Calculated properties

Calculations on the point defect Sb_Sn in HfSnSi2O8 in I-4m2, #119 (1 in 4) with GGA-PBE yield a unit cell dimension a of 6.630 angstrom, a c lattice constant of 6.060 angstrom, an average of the 8 shortest interatomic distances from the doping site of 2.259 angstrom and a per-atom volume change ΔV/V_0 of 0.918 %.
With r²SCAN, we obtain for the point defect As_Si (site 2 of 2) in tr6-CaSi2 (1 in 16) a unit cell dimension a of 3.876 angstrom, a c lattice constant of 30.23 angstrom, an average of the 3 shortest interatomic distances from the doping site of 2.516 angstrom and a per-atom volume change ΔV/V_0 of -0.020 %.
Calculations on defect chalcopyrite HgGa2Se4 with GGA-PBE yield a unit cell dimension a of 5.883 angstrom and a c lattice constant of 11.03 angstrom. Measurements on it find a = 5.693 Å (tetragonal).
With GGA-PBEsol, we obtain for La2PtZnGe2 in P-6m2 a unit cell dimension a of 4.307 angstrom and a c lattice constant of 8.426 angstrom.